First-principles data

missing O atom with S added, near the boundary of amorphous HfO2 on amorphous In2O3, 5.4 Å into the amorphous HfO2 from interface 1 | HISS (remark: one site in one model; one charge is only metastable; the defect moves or rebonds away from this site; a nearby site is lower; a lower state of another sort isn't counted; includes a wider rearrangement of the stack; an unsure charge correction; its depth differs with its charge; the same calculation in HSE06 missed its lab check) | Et − Ev (+6/+5), a-In2O3 5.23 eV